Relaxed structures from a DFT study of AlH3F adsorbed on Al-terminated D023-ZrAl3(110)

They can include metastable forms and reference structures, such as a clean host or a free molecule. Learned potentials proposed many of the starting structures, and made any amorphous part.

A slab (Al67FH3Zr18), relaxed in rev-vdW-DF2 with the first 48 atoms held:
89
Lattice="12.1265 0 0 -0.2084 12.1247 0 0 0 25" pbc="T T F"
Al 6.063 0 6
Al 0.993 1.01 6
Al 8.05 2.021 6
Al 2.979 3.031 6
Al 10.036 4.042 6
Al 4.966 5.052 6
Al -0.104 6.062 6
Al 6.952 7.073 6
Al 1.882 8.083 6
Al 8.938 9.094 6
Al 3.869 10.104 6
Al 10.925 11.114 6
Al 3.529 0.505 7.417
Zr 10.662 1.439 7.417
Zr 5.437 2.602 7.417
Al 0.444 3.537 7.417
Al 7.502 4.546 7.417
Zr 2.508 5.481 7.417
Zr 9.41 6.644 7.417
Al 4.416 7.579 7.417
Al 11.474 8.588 7.417
Zr 6.481 9.523 7.417
Zr 1.256 10.685 7.417
Al 8.389 11.62 7.417
Al 6.063 0 8.834
Al 0.993 1.01 8.834
Al 8.05 2.021 8.834
Al 2.979 3.031 8.834
Al 10.036 4.042 8.834
Al 4.966 5.052 8.834
Al -0.104 6.062 8.834
Al 6.952 7.073 8.834
Al 1.882 8.083 8.834
Al 8.938 9.094 8.834
Al 3.869 10.104 8.834
Al 10.925 11.114 8.834
Zr 3.451 0.581 10.25
Al 10.584 1.516 10.25
Al 5.515 2.525 10.25
Zr 0.522 3.46 10.25
Zr 7.423 4.623 10.25
Al 2.43 5.558 10.25
Al 9.488 6.567 10.25
Zr 4.495 7.502 10.25
Zr 11.396 8.665 10.25
Al 6.403 9.599 10.25
Al 1.334 10.608 10.25
Zr 8.467 11.543 10.25
Al 6.055 0.003 11.579
Al 8.046 2.017 11.62
Al 10.039 4.047 11.612
Al -0.104 6.069 11.574
Al 1.882 8.095 11.586
Al 3.854 10.103 11.587
Al 1.019 1.022 11.711
Al 2.987 3.031 11.699
Al 4.994 5.061 11.726
Al 6.945 7.046 11.726
Al 8.941 9.088 11.704
Al 10.917 11.087 11.707
Zr 10.656 1.439 12.914
Zr 2.518 5.513 13.032
Zr 6.45 9.517 13.033
Zr 5.452 2.583 13.071
Zr 9.434 6.625 13.067
Zr 1.216 10.723 13.12
Al 0.512 3.489 13.284
Al 8.441 11.553 13.301
Al 4.488 7.511 13.428
Al 3.435 0.593 13.496
Al 7.525 4.525 13.495
Al 11.38 8.688 13.513
Al -0.075 6.083 14.216
Al 1.881 8.107 14.237
Al 3.849 10.11 14.241
Al 5.851 12.101 14.223
Al 8.099 1.911 14.4
Al 10.153 4.012 14.379
Al 2.967 3.076 14.498
Al 5.003 5.055 14.538
Al 6.954 7.038 14.537
Al 8.893 9.095 14.501
Al 0.9 1.106 14.669
Al 10.839 11.184 14.654
Al 10.513 1.633 15.728
H 8.742 1.721 16.067
H 10.45 3.375 16.06
H 0.158 1.632 16.211
F 10.329 11.972 16.325

A slab (Al67FH3Zr18), relaxed in rev-vdW-DF2 with the first 48 atoms held:
89
Lattice="12.1265 0 0 -0.2084 12.1247 0 0 0 25" pbc="T T F"
Al 6.063 0 6
Al 0.993 1.01 6
Al 8.05 2.021 6
Al 2.979 3.031 6
Al 10.036 4.042 6
Al 4.966 5.052 6
Al -0.104 6.062 6
Al 6.952 7.073 6
Al 1.882 8.083 6
Al 8.938 9.094 6
Al 3.869 10.104 6
Al 10.925 11.114 6
Al 3.529 0.505 7.417
Zr 10.662 1.439 7.417
Zr 5.437 2.602 7.417
Al 0.444 3.537 7.417
Al 7.502 4.546 7.417
Zr 2.508 5.481 7.417
Zr 9.41 6.644 7.417
Al 4.416 7.579 7.417
Al 11.474 8.588 7.417
Zr 6.481 9.523 7.417
Zr 1.256 10.685 7.417
Al 8.389 11.62 7.417
Al 6.063 0 8.834
Al 0.993 1.01 8.834
Al 8.05 2.021 8.834
Al 2.979 3.031 8.834
Al 10.036 4.042 8.834
Al 4.966 5.052 8.834
Al -0.104 6.062 8.834
Al 6.952 7.073 8.834
Al 1.882 8.083 8.834
Al 8.938 9.094 8.834
Al 3.869 10.104 8.834
Al 10.925 11.114 8.834
Zr 3.451 0.581 10.25
Al 10.584 1.516 10.25
Al 5.515 2.525 10.25
Zr 0.522 3.46 10.25
Zr 7.423 4.623 10.25
Al 2.43 5.558 10.25
Al 9.488 6.567 10.25
Zr 4.495 7.502 10.25
Zr 11.396 8.665 10.25
Al 6.403 9.599 10.25
Al 1.334 10.608 10.25
Zr 8.467 11.543 10.25
Al 6.059 0 11.585
Al 8.046 2.029 11.58
Al 10.048 4.045 11.606
Al 12.017 6.059 11.595
Al 1.884 8.088 11.574
Al 3.872 10.108 11.584
Al 1.004 1.025 11.719
Al 2.96 3.018 11.716
Al 4.98 5.06 11.712
Al 6.947 7.053 11.727
Al 8.964 9.095 11.729
Al 10.909 11.102 11.72
Zr 10.642 1.447 13.041
Zr 5.422 2.583 13.044
Zr 2.507 5.494 13.034
Zr 9.415 6.617 13.148
Zr 6.498 9.511 13.07
Zr 1.268 10.686 13.051
Al 7.451 4.527 13.296
Al 4.439 7.534 13.324
Al 8.443 11.584 13.346
Al 3.451 0.576 13.434
Al 0.452 3.516 13.404
Al 11.416 8.665 13.432
Al 8.02 1.958 14.232
Al 1.915 8.113 14.222
Al 3.879 10.116 14.242
Al 5.842 12.114 14.24
Al 0.018 6.108 14.323
Al 9.969 3.919 14.359
Al 0.981 1.043 14.542
Al 2.945 3.043 14.54
Al 4.988 5.07 14.534
Al 6.844 7.083 14.545
Al 10.914 11.132 14.549
Al 8.921 9.22 14.556
H 8.627 6.534 14.978
Al 10.147 6.243 16.012
H 11.892 6.135 16.057
F 9.891 4.436 16.182
H 9.723 7.016 17.329

A slab (Al67FH3Zr18), relaxed in rev-vdW-DF2 with the first 48 atoms held:
89
Lattice="12.1265 0 0 -0.2084 12.1247 0 0 0 25" pbc="T T F"
Al 6.063 0 6
Al 0.993 1.01 6
Al 8.05 2.021 6
Al 2.979 3.031 6
Al 10.036 4.042 6
Al 4.966 5.052 6
Al -0.104 6.062 6
Al 6.952 7.073 6
Al 1.882 8.083 6
Al 8.938 9.094 6
Al 3.869 10.104 6
Al 10.925 11.114 6
Al 3.529 0.505 7.417
Zr 10.662 1.439 7.417
Zr 5.437 2.602 7.417
Al 0.444 3.537 7.417
Al 7.502 4.546 7.417
Zr 2.508 5.481 7.417
Zr 9.41 6.644 7.417
Al 4.416 7.579 7.417
Al 11.474 8.588 7.417
Zr 6.481 9.523 7.417
Zr 1.256 10.685 7.417
Al 8.389 11.62 7.417
Al 6.063 0 8.834
Al 0.993 1.01 8.834
Al 8.05 2.021 8.834
Al 2.979 3.031 8.834
Al 10.036 4.042 8.834
Al 4.966 5.052 8.834
Al -0.104 6.062 8.834
Al 6.952 7.073 8.834
Al 1.882 8.083 8.834
Al 8.938 9.094 8.834
Al 3.869 10.104 8.834
Al 10.925 11.114 8.834
Zr 3.451 0.581 10.25
Al 10.584 1.516 10.25
Al 5.515 2.525 10.25
Zr 0.522 3.46 10.25
Zr 7.423 4.623 10.25
Al 2.43 5.558 10.25
Al 9.488 6.567 10.25
Zr 4.495 7.502 10.25
Zr 11.396 8.665 10.25
Al 6.403 9.599 10.25
Al 1.334 10.608 10.25
Zr 8.467 11.543 10.25
Al 6.072 0.003 11.576
Al 8.04 2.021 11.615
Al 10.038 4.041 11.573
Al -0.096 6.064 11.586
Al 1.88 8.082 11.589
Al 3.866 10.112 11.585
Al 0.996 1.02 11.713
Al 2.96 3.018 11.723
Al 4.989 5.059 11.727
Al 6.948 7.07 11.707
Al 8.956 9.111 11.721
Al 10.904 11.105 11.722
Zr 9.435 6.639 13.042
Zr 6.472 9.538 13.045
Zr 1.246 10.663 13.043
Zr 10.64 1.457 13.051
Zr 5.416 2.565 13.093
Zr 2.537 5.472 13.091
Al 3.436 0.512 13.304
Al 0.442 3.51 13.299
Al 7.438 4.605 13.349
Al 11.407 8.655 13.42
Al 4.502 7.521 13.458
Al 8.43 11.582 13.453
Al 10.05 4.071 14.224
Al -0.083 6.078 14.246
Al 1.884 8.08 14.244
Al 3.855 10.084 14.243
Al 5.823 12.069 14.228
Al 8.107 2.067 14.372
Al 0.995 1.033 14.529
Al 2.819 3.065 14.531
Al 6.984 7.085 14.507
Al 8.947 9.106 14.543
Al 10.91 11.118 14.547
Al 4.997 5.107 14.669
H 4.561 2.466 14.882
Al 6.036 2.542 15.984
H 7.773 2.442 16.086
F 5.575 4.292 16.309
H 5.512 1.665 17.2

A slab (Al67FH3Zr18), relaxed in rev-vdW-DF2 with the first 48 atoms held:
89
Lattice="12.1265 0 0 -0.2084 12.1247 0 0 0 25" pbc="T T F"
Al 6.063 0 6
Al 0.993 1.01 6
Al 8.05 2.021 6
Al 2.979 3.031 6
Al 10.036 4.042 6
Al 4.966 5.052 6
Al -0.104 6.062 6
Al 6.952 7.073 6
Al 1.882 8.083 6
Al 8.938 9.094 6
Al 3.869 10.104 6
Al 10.925 11.114 6
Al 3.529 0.505 7.417
Zr 10.662 1.439 7.417
Zr 5.437 2.602 7.417
Al 0.444 3.537 7.417
Al 7.502 4.546 7.417
Zr 2.508 5.481 7.417
Zr 9.41 6.644 7.417
Al 4.416 7.579 7.417
Al 11.474 8.588 7.417
Zr 6.481 9.523 7.417
Zr 1.256 10.685 7.417
Al 8.389 11.62 7.417
Al 6.063 0 8.834
Al 0.993 1.01 8.834
Al 8.05 2.021 8.834
Al 2.979 3.031 8.834
Al 10.036 4.042 8.834
Al 4.966 5.052 8.834
Al -0.104 6.062 8.834
Al 6.952 7.073 8.834
Al 1.882 8.083 8.834
Al 8.938 9.094 8.834
Al 3.869 10.104 8.834
Al 10.925 11.114 8.834
Zr 3.451 0.581 10.25
Al 10.584 1.516 10.25
Al 5.515 2.525 10.25
Zr 0.522 3.46 10.25
Zr 7.423 4.623 10.25
Al 2.43 5.558 10.25
Al 9.488 6.567 10.25
Zr 4.495 7.502 10.25
Zr 11.396 8.665 10.25
Al 6.403 9.599 10.25
Al 1.334 10.608 10.25
Zr 8.467 11.543 10.25
Al 8.053 2.032 11.605
Al 10.033 4.036 11.595
Al -0.1 6.064 11.574
Al 1.886 8.087 11.584
Al 3.869 10.1 11.585
Al 5.862 12.122 11.58
Al 0.994 1.035 11.729
Al 2.967 3.015 11.72
Al 4.981 5.064 11.719
Al 6.94 7.054 11.717
Al 8.947 9.108 11.712
Al 10.905 11.109 11.728
Zr 5.444 2.583 13.041
Zr 9.423 6.644 13.034
Zr 6.462 9.508 13.044
Zr 10.636 1.444 13.149
Zr 2.509 5.493 13.051
Zr 1.245 10.702 13.07
Al 3.494 0.558 13.345
Al 11.43 8.61 13.323
Al 8.371 11.57 13.293
Al 0.522 3.48 13.431
Al 7.48 4.555 13.405
Al 4.489 7.502 13.434
Al -0.074 6.096 14.222
Al 1.894 8.094 14.242
Al 3.858 10.091 14.241
Al 5.793 12.093 14.232
Al 10.081 4.167 14.322
Al 7.924 1.951 14.357
Al 2.998 3.022 14.549
Al 4.998 5.041 14.542
Al 6.965 7.04 14.54
Al 8.957 9.118 14.534
Al 10.94 11.007 14.547
Al 1.124 0.994 14.555
H 10.551 0.653 14.977
Al 10.239 2.171 16.013
H 10.103 3.914 16.057
F 8.437 1.887 16.182
H 11.022 1.758 17.327

A slab (Al67FH3Zr18), relaxed in rev-vdW-DF2 with the first 48 atoms held:
89
Lattice="12.1265 0 0 -0.2084 12.1247 0 0 0 25" pbc="T T F"
Al 6.063 0 6
Al 0.993 1.01 6
Al 8.05 2.021 6
Al 2.979 3.031 6
Al 10.036 4.042 6
Al 4.966 5.052 6
Al -0.104 6.062 6
Al 6.952 7.073 6
Al 1.882 8.083 6
Al 8.938 9.094 6
Al 3.869 10.104 6
Al 10.925 11.114 6
Al 3.529 0.505 7.417
Zr 10.662 1.439 7.417
Zr 5.437 2.602 7.417
Al 0.444 3.537 7.417
Al 7.502 4.546 7.417
Zr 2.508 5.481 7.417
Zr 9.41 6.644 7.417
Al 4.416 7.579 7.417
Al 11.474 8.588 7.417
Zr 6.481 9.523 7.417
Zr 1.256 10.685 7.417
Al 8.389 11.62 7.417
Al 6.063 0 8.834
Al 0.993 1.01 8.834
Al 8.05 2.021 8.834
Al 2.979 3.031 8.834
Al 10.036 4.042 8.834
Al 4.966 5.052 8.834
Al -0.104 6.062 8.834
Al 6.952 7.073 8.834
Al 1.882 8.083 8.834
Al 8.938 9.094 8.834
Al 3.869 10.104 8.834
Al 10.925 11.114 8.834
Zr 3.451 0.581 10.25
Al 10.584 1.516 10.25
Al 5.515 2.525 10.25
Zr 0.522 3.46 10.25
Zr 7.423 4.623 10.25
Al 2.43 5.558 10.25
Al 9.488 6.567 10.25
Zr 4.495 7.502 10.25
Zr 11.396 8.665 10.25
Al 6.403 9.599 10.25
Al 1.334 10.608 10.25
Zr 8.467 11.543 10.25
Al 10.057 4.048 11.545
Al 8.045 2.032 11.588
Al 12.018 6.05 11.635
Al 1.876 8.078 11.577
Al 3.873 10.106 11.582
Al 5.85 12.12 11.585
Al 1.011 1.033 11.717
Al 2.951 3.023 11.727
Al 4.97 5.064 11.717
Al 6.934 7.055 11.731
Al 8.955 9.1 11.713
Al 10.928 11.109 11.685
Zr 10.65 1.437 13.044
Zr 5.417 2.579 13.041
Zr 1.28 10.694 13.036
Zr 2.496 5.508 13.065
Zr 9.414 6.593 13.093
Zr 6.487 9.52 13.07
Al 11.42 8.66 13.324
Al 3.456 0.574 13.414
Al 0.447 3.553 13.445
Al 7.357 4.601 13.355
Al 4.489 7.519 13.391
Al 8.458 11.557 13.42
Al 9.905 3.881 14.142
Al 7.985 1.986 14.24
Al 1.961 8.14 14.218
Al 3.89 10.115 14.235
Al 5.844 12.114 14.241
Al 0.045 6.224 14.398
Al 1.001 1.043 14.539
Al 2.94 3.033 14.546
Al 4.951 5.059 14.539
Al 6.918 7.072 14.543
Al 10.957 11.125 14.474
Al 8.938 9.118 14.629
H 9.908 5.595 14.745
Al 9.671 6.979 16.007
F 11.487 6.615 16.131
H 9.462 8.722 16.265
H 9.011 6.301 17.282
